Simulation summary

crystal  symmetry  theory  result
hexagonal AgGd3SiS7  No. 173  r²SCAN  S 3p PDOS per atom integrated over occupied states 4.7; centroid of the occupied S 3p PDOS (E_VBM = 0) -2.45 eV
Co2P2O7  P-1  r²SCAN+U  net magnetic moment μ 0.00 μB per atom
monoclinic NpAc2Na3Te6  No. 12  r²SCAN+rVV10  Te 5s PDOS per atom integrated over occupied states 1.7; centroid of the occupied Te 5s PDOS (E_VBM = 0) -10.19 eV; Te 5p PDOS per atom integrated over occupied states 4.7; centroid of the occupied Te 5p PDOS (E_VBM = 0) -1.82 eV
cubic Al3Ge  No. 221  r²SCAN  average partial charge on aluminum by Bader partitioning 0.40 e; average partial charge on germanium by Bader partitioning -1.19 e
tetragonal NiHf4Si  No. 97  r²SCAN  CIE 1976 lightness 76; CIELAB a* 8; b* value 3; CIE 1976 a,b chroma 9
Mg11Co2  I-43m  r²SCAN  net magnetic moment μ 0.00 μB per atom
cubic SnRhHfLi  No. 216  r²SCAN  energy above the convex hull 0.0 meV per atom; cohesive energy E_c 4.93 eV per atom; density 10.28 g/cm3; formation energy per atom including spin-orbit coupling -0.772 eV per atom
monoclinic Tl4K3I8  No. 12  r²SCAN+rVV10  average partial charge on potassium by Bader partitioning 0.83 e; average partial charge on thallium by Bader partitioning 0.62 e; average partial charge on iodine by Bader partitioning -0.62 e
K2CeCuF8  P-1  HSE  calculated E_g^dir 3.26 eV
triclinic NbKH2Cl8  No. 2  HSE  calculated E_g^dir 3.55 eV; calculated energy gap including spin-orbit interaction 3.45 eV
orthorhombic Np3NaCs4O12  No. 71  HSE  calculated E_g^dir 2.85 eV
tetragonal ordered Ba0.05Ca0.95  No. 123  r²SCAN  zz component of the Ba electric-field-gradient tensor in its principal axis system 0.52 ×10²¹ V/m²; asymmetry parameter of the electric field gradient at Ba 0.00; abs(C_Q) for Ba 2.97 MHz; maximum barium nuclear quadrupole resonance (NQR) frequency 1.48 MHz
tetragonal IrNiSb  No. 129  r²SCAN  average imaginary part of the interband relative permittivity (800–2500 nm) 33
monoclinic MoO5P  No. 9  r²SCAN+U  zz component of the Mo electric-field-gradient tensor in its principal axis system 17.4 ×10²¹ V/m²; asymmetry parameter of the electric field gradient at Mo 0.16; abs(C_Q) for Mo 9.26 MHz; maximum molybdenum nuclear quadrupole resonance (NQR) frequency 2.76 MHz; zz component of the P electric-field-gradient tensor in its principal axis system 1.38 ×10²¹ V/m²; asymmetry parameter of the electric field gradient at P 0.75
tetragonal Sn4GaPt3Sr2  No. 115  r²SCAN  calculated energy gap including spin-orbit interaction 0.00 eV
Sc2Co5InB2  P4/mbm  r²SCAN  zz component of the Sc electric-field-gradient tensor in its principal axis system -2.07 ×10²¹ V/m²; asymmetry parameter of the electric field gradient at Sc 0.85; abs(C_Q) for Sc 11.0 MHz; maximum scandium nuclear quadrupole resonance (NQR) frequency 2.17 MHz; zz component of the In electric-field-gradient tensor in its principal axis system 7.37 ×10²¹ V/m²; asymmetry parameter of the electric field gradient at In 0.01